First-principles data

We ran PBEsol on the (100) surface of Sr3GeO [Pnma] (3.5 Å film) and found that its E_vac − E_CBM is 2.54 eV.